Calculated properties

reaction NH3* → NH2* + H* on Ru(0001) precovered with 1.9 chd per nm², 1.59 nm² cell, chd: 1,3-cyclohexadiene by r²SCAN+rVV10//rev-vdW-DF2 (remark: the same calculation in rev-vdW-DF2 missed its lab check on clean surfaces' barriers; any barrier to entering the layer is left out) → transition-state energy referenced to the vapour-phase reactant 0.32 eV
CH3CH2OH* → CH3CHOH* + H* on Mo(110) precovered with 10.7 F/nm², lateral cell area: 1.12 nm² by r²SCAN+rVV10//rev-vdW-DF2 (remark: the same calculation in rev-vdW-DF2 missed its lab check on clean surfaces' barriers; the layer has a lower arrangement that the search missed; the barrier may be too high, as the path starts above the reactants' lowest state; the layer rearranges into a higher form than its reference, and a lower one may exist; any barrier to entering the layer is left out) → transition-state energy referenced to the vapour-phase reactant -0.15 eV
HCl(a) → Cl(a) + H(a) on the Rh(111) surface predosed with iodine to a coverage of 6.0 atoms/nm², lateral cell area: 1.01 nm² by optB88-vdW//rev-vdW-DF2 (remark: the same calculation in rev-vdW-DF2 missed its lab check on clean surfaces' barriers; any barrier to entering the layer is left out) → transition-state energy referenced to the vapour-phase reactant -0.27 eV